Simulation summary

Crystal & Symmetry & Case & Theory & Remark & Result \\
\hline
SiH2Br2* dissociation to SiH2Br* + Br* at the (111) surface of molybdenum & - & - & optB88-vdW//rev-vdW-DF2 & not checked against measurements & reaction energy at infinite separation of the adsorbed species -2.85 eV \\
short-circuited capacitor of tetragonal P4mm PbZr0.5Ti0.5O3(001) with TiC(001) electrodes & - & 16 cation planes thick, ending in (Zr,Ti)O2 below and PbO above, ordered alloy, rock-salt TiC strained to fit the film, abrupt single-domain model, polarized away from the top interface, at the interface that the polarization points away from & r2SCAN+rVV10 & not checked against measurements; the electrode is strained by up to 7.7% & height of the first electrode layer above the film's outermost cations 2.78 angstrom; interface-plane rumpling on the electrode side 0.96 angstrom; Bader charge per unit area of the electrode half nearer the interface 2.35 e/nm²; average atoms-in-molecules (AIM) charge q(O) of the film's outermost oxygen -1.27 e; maximum height of the film's O atoms above its outermost cation plane 0.43 angstrom \\
β-Si3N4(0001) with NH2 and NH coverages of 6.0 and 6.0 nm⁻² & - & etch step (*N)2(*NH)SnF + HF(g) + H2O(g) → (*N)2SnF2···*NH2 + H2O(g) (HF adding across the Sn-N back bond (to *NH), with H2O as the proton's relay; Sn in place of the reacting Si atom), computational cell spanning 1.50 nm² in the surface plane & HSE06-D3(BJ)//r2SCAN+rVV10 & not checked against measurements & total adsorption energy of the two co-adsorbed reactants (negative for exothermic adsorption) -1.38 eV \\
Ge(100)-(2×1):H,SH (one of each per dimer, SH at the same end of every dimer in a row) & - & gain peak (mostly the symmetric C-H stretch of CH3 bonded to N) in the infrared difference spectrum (after less before, reacting groups only, field normal to the surface, 20 cm-1 line width) of the step S-H* + Hf(NMe2)4 → S-Hf(NMe2)3* + HNMe2, cell covering 1.3 square nanometres & r2SCAN+rVV10 & not checked against measurements; the product may have lower forms & IR intensity gain per cell, expressed as a single line of equal peak height 76 km/mol \\
a shorted capacitor of polar (Pca21) ZrO2 (001) between W(110) electrodes & - & 8 cation planes thick, bcc W strained to fit the film, abrupt single-domain model, polarization counted from cubic fluorite, with 1/2 H added for each outermost cation at its top interface, polarized toward the top interface & PBEsol on r2SCAN+rVV10 geometries & not checked against measurements; includes any change in the interface's reconstruction & H uptake energy of the interface relative to the stoichiometric interface and H2 at 0 K, uncorrected -0.70 eV per H added \\
VSi2 & P6222, hexagonal & N bound to the V vacancy, nitrogen absorbed from gaseous N2 at a site bordered by 4 Si, counting the cost of creating the vacancy by moving one V to its elemental phase & PBEsol on rescaled r2SCAN geometries & not checked against measurements & E_sol (no ZPE) 4.03 eV; energy of solution corrected for zero-point vibrations using r2SCAN frequencies 4.05 eV \\
otherwise H-saturated Si(110) surface & - & band of the antisymmetric deformation of CH3 bonded to Ga (mixed with the antisymmetric deformation of CH3 bonded to Si; 4 modes per cell) at the reacting site after the step Ga(CH3)3(g) → Ga(CH3)2* + CH3* (at two bonded surface atoms (bare Si and bare Si)), cell covering 1.3 square nanometres & rev-vdW-DF2 & not checked against measurements; the product may have lower forms & IIR per cell (E ⊥ surface) 0.8 km/mol \\
GaN & - & Si-for-Ga substitution adjacent to a Mn-for-Ga substitution (SiGa–MnGa), charge +1, Cs symmetry, local vibrational mode: the 8th highest of 8, in a phonon gap & r2SCAN & its lab check passed, but had no case like this & ²⁸Si→³⁰Si isotope shift of the harmonic frequency for the defect's Si atom -4.8 cm-1 \\
HfB2 & P6/mmm & Ta migration by the interstitial mechanism & optB86b-vdW on r2SCAN geometries & not checked against measurements & relative energy of the true interstitial configuration, referenced to the most stable configuration with the atom on a host site 0.07 eV \\
amorphous In-Ga-Zn oxide (In:Ga:Zn = 5:1:6) & - & In atom (bonded to 6 O; 2.59 Å from the defect) at interstitial H (charge -1; as a hydroxyl; nearest metals In at 2.6 Å, In at 2.6 Å, In at 2.6 Å, Ga at 2.7 Å and Zn at 2.9 Å) & LAK on r2SCAN geometries & such values missed their lab check, which had only other elements; a learned potential made the glass; it may ionize in a larger cell; metals trap two of the electrons, and in HSE06 such forms are almost never as stable as charge +1; includes a lasting rearrangement of the glass & C_Q(¹¹⁵In) 126 MHz \\
hafnon (HfSiO4) & - & P-for-Si substitution adjacent to a N-for-O substitution (PSi–NO), charge +1, spin 1/2, about Cs symmetry, nucleus: Si with 4 O at 1.62 to 1.63 Å, 4.05 Å from the atom with the most spin & DD-PBE0 on HSE06 geometries & the isotropic part lacks core polarization & ²⁹Si isotropic hf coupling (Axx + Ayy + Azz)/3 1.07 MHz; ²⁹Si anisotropic HFCC A_aniso (A∥ = A_iso + 2A_aniso) -0.19 MHz \\
CHOH* dissociation to COH* + H* at the (100) surface of iridium & - & - & rev-vdW-DF2 & this method missed its lab check & activation barrier relative to the adsorbed reactant 0.53 eV \\
reaction HCOOH* → HCO* + OH* on Rh(111) precovered with 1.3 hfac per nm² & - & 1.57 nm² cell, hfac: hexafluoroacetylacetonate & harmonic transition-state theory on r2SCAN+rVV10//rev-vdW-DF2 & the same calculation in rev-vdW-DF2 missed its lab check on clean surfaces' barriers; the barrier may be too high, as the path starts above the reactants' lowest state; the slab's lower magnetic state isn't used & lg(k_fwd/s⁻¹) at 200 °C 7.1; lg(k_fwd/s⁻¹) at 300 °C 8.0; lg(k_fwd/s⁻¹) at 400 °C 8.6; lg(k_rev/s⁻¹) at 300 °C, site-normalised, unit coverages 6.4 \\
bare C54-TiSi2(001) & - & Cl atom (in Cl3Mo; bonded to Mo, and to Ti of the surface; one of 2 alike) of reacted MoCl5 (split into Cl3Mo (on Si and Ti) and 2 × Cl (on Ti)), coverage 0.64 per nm² & r2SCAN ΔSCF on r2SCAN+rVV10 geometries & not checked against measurements; the thin slab distorts; the surface is metastable, as it has a lower form; may be in another magnetic state; other products may be lower & Cl 2p3/2 BE shift (after adding the work function of the surface without adsorbates, reference: Cl attached to H in HCl vapor) -5.02 eV; Cl 2p3/2 BE shift, initial-state part (adsorbate-free surface WF added, reference: Cl bonded to H in gas-phase HCl) -0.74 eV; Cl 2p3/2 BE shift due to final-state effects, referenced to Cl bound to H in HCl vapor (WF of the adsorbate-free surface added to the BE) -4.28 eV \\
short-circuited TaN(111)/Pca2_1-Hf0.5Zr0.5O2(001)/TaN(111) heterostructure with each electrode terminated by its Ta plane & - & ordered alloy slab spanning 8 cation planes, NaCl-structure TaN constrained to the film's in-plane lattice, one domain, abrupt interfaces, 1/2 extra oxygen per outermost cation at the top interface, P referenced to cubic fluorite and pointing at that interface & r2SCAN+rVV10 & not checked against measurements; an electrode reconstructed & bulk-normalized out-of-plane polarization at the film's midplane 101 % \\
In2O3 (amorphous) & - & O atom (bonded to 3 In; to 4 In without the defect; 3.94 Å from the defect) at two interstitial H from a split H2 (charge 0; as one H on metal and a hydroxyl; the metals nearest to either H are In at 1.9 Å, In at 2.1 Å, In at 2.6 Å, In at 2.6 Å and In at 3.1 Å) & LAK on r2SCAN geometries & such values missed their lab check; a learned potential made the glass; includes a lasting rearrangement of the glass & ¹⁷O C_Q 4.65 MHz \\
monoclinic HfO2(010) sandwiched between W(110) electrodes & - & Si on Hf's site (2.8 Å into the monoclinic HfO2(010) from the electrode's outer plane; nearest its centre are Si at 0.0 Å, O at 1.7 Å and O at 1.8 Å) in a stack & PBEsol on r2SCAN geometries & atoms' shifts narrowly missed their lab check; one small model of the interface; includes a wider rearrangement of the stack; atoms move off their sites & defect-induced initial-state ΔEB(Hf 4f) for one atom at a distance of 3.6 Å from the defect center 0.39 eV; defect-induced initial-state ΔEB(O 1s) for one atom at a distance of 3.7 Å from the defect center 0.09 eV; defect-induced initial-state ΔEB(Hf 4f) for one atom at a distance of 3.7 Å from the defect center 0.10 eV \\
Cl on O's site in amorphous In-Ga-Zn oxide (In:Ga:Zn = 10:1:1) & - & at an O site originally bonded to In at 2.01 Å, In at 2.12 Å, In at 2.14 Å, Fermi level at the conduction band minimum, against ½Cl2 and ½O2 & DD-PBE0 & a learned potential made the glass; not checked against measurements; one site in one model; includes a lasting rearrangement of the glass & formation energy in charge state +1 1.19 eV \\
the reaction CH3CH2OH* → CH3CHOH* + H* on Ru(0001) precovered with 1.3 dmpd per nm² & - & 1.59 nm² cell, dmpd: 2,4-dimethylpentadienyl & rev-vdW-DF2 & - & TS C···H distance (bond cleavage) 1.50 angstrom; imaginary frequency of the transition state (magnitude, rigid slab) 916 cm-1; transition-state net Bader charge of the adsorbate -0.18 e; ΔE_ZPE‡ for the forward reaction -0.16 eV \\
the reaction Pt(CH3)* → Pt* + CH3* on Pt(111) & - & - & optB88-vdW//rev-vdW-DF2 & this method puts whole depositions too far uphill & reaction energy at infinite separation of the adsorbed species 0.18 eV \\
amorphous indium-zinc oxide (5:1 In:Zn) & - & In atom (bonded to 5 O; 3.90 Å from the defect) at an O vacancy holding one H (charge +1; as H on metal; the missing O was bonded to 2 In and 2 Zn; nearest metals Zn at 1.9 Å, In at 2.2 Å, In at 2.3 Å, Zn at 2.7 Å and In at 3.8 Å) & r2SCAN & not checked against measurements; a learned potential made the glass; without the cell's charged background, about 0.2 eV higher per unit of positive charge; with the core hole its sign may differ & initial-state chemical shift of the In 1s binding energy from its mean in the defect-free film 0.12 eV; initial-state contribution to the In 1s binding energy shift, referenced to the same atom with no defect present -0.01 eV \\
pseudomorphic Al0.25Ga0.75N/GaN(0001) & - & Ga atom (bonded to 1 H at 1.84 Å and 4 N at 1.97 to 2.04 Å; bonded to the added H; 4.2 Å into the Al0.25Ga0.75N from the interface at the Ga face (0001) of GaN) at interstitial H (charge -1; 4.8 Å into the Al0.25Ga0.75N from the interface at the Ga face (0001) of GaN) in a stack & HSE06 & one small model of the interface; the alloy is an ordered stand-in & gallium partial atomic charge (IAO scheme, ground state) 0.82 e \\
reaction CH3* → CH2* + H* on Ru/Si-terminated CsCl-type RuSi(110) precovered with 8.2 CH3 per nm² & - & 0.97 nm² of surface per periodic cell & RPBE//rev-vdW-DF2 & not checked against measurements; the surface itself rearranges; the layer rearranges into a higher form than its reference, and a lower one may exist & reaction energy at infinite separation of the adsorbed species 0.00 eV \\
(101)-oriented α-cristobalite SiO2 with 4.9 × 10¹⁴ surface F atoms/cm² & - & C atom (in C9H17N2Zr; bonded to 3 H and N; one of 4 alike) of reacted ZrCp(NMe2)3 (split into C9H17FN2Zr (with F from the slab, with no bond to the surface) and C2H6N (on Si)), surface coverage 0.61 nm⁻² & r2SCAN ΔSCF on r2SCAN+rVV10 geometries & not checked against measurements; other products may be lower & C 1s binding energy shift with respect to C bound to 3 H and one N in gas-phase CpZr(NMe2)3 0.44 eV; initial-state part of the C 1s shift (relative to C bonded to 3 H and N in gaseous ZrCp(NMe2)3) 0.87 eV; ΔBE_fs of C 1s referenced to C bonded to 3 H and N in gaseous ZrCp(NMe2)3 -0.43 eV \\
substitutional Zr on the Al site at the 180° domain wall lying in the (21-30) plane of wurtzite AlN & - & IDB*-type boundary kinked every 2½ cells, advancing by displacement of its kinks, defect in the +1 charge state, 123 Å² of wall per defect & r2SCAN+rVV10 & not checked against measurements; uncorrected for its images' field, which can attract the wall & easier-direction activation barrier for a domain-wall step across the defect 1.009 eV; energy barrier for the domain wall to step through the defect in the harder direction 1.018 eV; highest overall energy barrier for domain-wall motion past the defect in the easier direction 1.584 eV; ΔE_barrier for the DW to pass the defect, overall, harder direction 1.584 eV \\
rs-ZnO with 4.17 cation% Na and 4.17 cation% Al & - & no applied stress, one SQS realization with cell contents Zn44Na2Al2O48 & PBEsol & the same calculation in HSE06 missed its lab check & calculated VBM–CBM gap (counting any defect levels) 0.93 eV \\
bare MgO(100) surface & - & Xe atom (no bond to the surface) of reacted XeF2 (split into Xe (with no bond to the surface) and 2 × F (on Mg)), surface coverage 0.71 nm⁻² & HSE06 ΔSCF on r2SCAN+rVV10 geometries & not checked against measurements; other products may be lower & Xe 3d5/2 CLS relative to Xe coordinated to 2 F in an isolated XeF2 molecule -4.70 eV \\
amorphous In-Ga-Zn oxide (In:Ga:Zn = 3:1:2) & - & metal with a share of the trapped electrons at an O vacancy (charge 0) & r2SCAN & such values missed their lab check, which had only other elements; a learned potential made the glass; some sites may ionize in a larger cell; some sites include a lasting rearrangement of the glass & mean absolute ¹¹⁵In NQCC (C_Q) for the 11 sites with 5 O in the first coordination shell 185 MHz \\
4H-polytype SiC, (0001) surface with bilayer steps, remaining dangling bonds terminated by H & - & reaction GeH4(g) → GeH3* + H* (dissociative adsorption) at two neighbouring atoms of a step's edge (bare C and bare C), cell cross-section 2.62 nm² parallel to the surface & r2SCAN+rVV10 & not checked against measurements & ΔE_ads before reaction (negative if bound) -0.22 eV; product energy referenced to the separated reactants -3.59 eV \\
Ni(iPr-amd)2 adsorbed on Al/Ni-terminated NiAl(110) precovered with 21.9 Ni per nm² & - & 1.64 nm² cell, iPr-amd: N,N'-diisopropylacetamidinate & optB88-vdW//rev-vdW-DF2 & the same calculation in rev-vdW-DF2 missed its lab check on clean surfaces; it binds differently on the clean surface & E_ads − E_ads(clean surface), positive if weaker -2.44 eV \\
chlorinated α-Al2O3(0001) with surface densities of 5.1 nm⁻² terminal Cl and 5.1 nm⁻² bridging OH & - & reaction O-H* + SiH2(NEt2)2 → O-SiH2(NEt2)* + HNEt2 (first ligand exchange), cell cross-section 1.37 nm² parallel to the surface & r2SCAN+rVV10 & - & formed Si-O bond length in the final state (FS) 1.73 angstrom \\
product complex of the gas-phase protolysis Cu(P(CH3)3)(acac) + HI → Cu(P(CH3)3)I + Hacac & - & singlet; Hacac: acetylacetone (enol), acac: acetylacetonate & ωB97M-V//ωB97X-D3(BJ) & not checked against measurements & enthalpy change from the free reactants at 298 K -114.3 kJ/mol \\